## OH-covered wurtzite ZnO(0001) with 5.6 bridging OH groups per nm², reaction O-H* + O-InMe2* → (O)2InMe* + CH4 (later ligand exchange; following O-H* + InMe3 → O-InMe2* + CH4; the grafted In is bonded to one O and one OH of the surface), A = 1.08 nm² per surface cell
r2SCAN+rVV10 results
remark: the polar slab has an unscreened field
zero-point-energy correction to E$_a$ (intermediate as reference): -0.15 eV

## otherwise hydrogen-covered AlN(0001) surface, reaction OH* + H* → H2O(g) (recombinative desorption) at two neighbouring top atoms (Al-OH and Al-H), 75% H coverage of the top-layer atoms, lateral cell area 1.00 nm²
r2SCAN+rVV10 results
zero-point correction to the activation barrier: -0.06 eV
change in the reaction energy on including ZPE, with the products fully separated: -0.03 eV

## Si(001) 2×1 surface without co-adsorbates, reaction SnH3* → SnH2* + H* (decomposition of an adsorbed fragment; the group's H moves to a surface Si atom that is three or more bonds from its site, and its Sn atom bonds to a surface Si atom that is two bonds from its site) at the two atoms of one dimer (Si-SnH3 and Si-H), A = 2.36 nm² per surface cell
r2SCAN+rVV10 results
zero-point correction to the activation barrier: -0.02 eV

## hydroxyl-terminated α-Al$_2$O$_3$(0001), 15.3 bridging OH per nm², reaction O-H* + Sb(OEt)3 → O-Sb(OEt)2* + EtOH (first ligand exchange), A = 1.37 nm² per surface cell
r2SCAN+rVV10 results
ZPE correction to the activation barrier, relative to the adsorbed state: -0.09 eV
zero-point vibrational contribution to the energy of the activated complex, relative to the separated reactants: -0.09 eV
change in zero-point energy on adsorption, before reaction: 0.00 eV
zero-point vibrational energy (ZPVE) correction to the reaction energy between separated reactants and separated products: -0.02 eV

## amorphous HfF$_4$ model, ligand transfer F* + HI → I* + HF, which hands I to a top Hf atom (originally bonded to 6 F), surface area of 1.39 nm² per cell
r2SCAN+rVV10 results
remark: one site of one small amorphous model
ZPE correction to the activation energy from the adsorbed state: -0.05 eV
zero-point contribution to the energy of the transition state above the separated reactants: 0.00 eV
ZPVE correction to the adsorption energy before reaction: 0.06 eV
zero-point vibrational energy correction to the overall reaction energy, separated reactants to separated products: 0.07 eV

## amorphous Si3N4 with 4.3 F and 4.3 NH per nm², etch step (*N)2(*NH)SiF + HF(g) + NH3(g) → (*N)2SiF2···*NH2 + NH3(g) (HF adding across the Si-N back bond (to *NH), with NH3 as the proton's relay), at the Si that starts bonded to F at 1.59, N at 1.69, N at 1.80 and N at 1.84 Å, 1.16 nm² cell
r2SCAN+rVV10 results
remark: one patch of a glass that a learned potential made; one site of one small amorphous model; other bonds change too; the surface is metastable, as it has a lower form
zero-point energy correction to the barrier relative to the adsorbed reactant: 0.01 eV
zero-point energy difference, transition state minus isolated reactants: 0.18 eV

## SiO$_2$(101) (α-cristobalite, 4.9 single silanols/nm²), reaction O-Zr(NMe2)(OH)2* + H2O → O-Zr(OH)3* + HNMe2 (co-reactant's ligand exchange; following O-H* + Zr(NMe2)4 → O-Zr(NMe2)3* + HNMe2 and then O-Zr(NMe2)3* + H2O → O-Zr(NMe2)2(OH)* + HNMe2 and then O-Zr(NMe2)2(OH)* + H2O → O-Zr(NMe2)(OH)2* + HNMe2; the grafted Zr is bonded to one O and one OH of the surface), in-plane supercell area of 1.63 nm²
r2SCAN+rVV10 results
ZPE correction to the activation energy relative to the adsorbed state: -0.10 eV
zero-point correction to E$_{TS}$ − E(separated reactants): 0.01 eV
ZPE contribution to the adsorption energy of the intact reactant: 0.11 eV
change in zero-point energy from isolated reactants to isolated products: 0.06 eV

## diamond(100)-2×1 with two H per surface dimer, one on each atom, etch step (*C)2CH2 + H(g) → (*C)CH3 + *C• (H• breaking the C-C back bond; once the site has reacted with 1 H2), surface area of 1.01 nm² per cell
r2SCAN+rVV10 results
ZPE correction to the activation energy from the adsorbed state: 0.05 eV
zero-point contribution to the energy of the transition state above the separated reactants: 0.07 eV
ZPVE correction to the adsorption energy before reaction: 0.03 eV
ΔZPE of reaction (separated reactants → product): 0.25 eV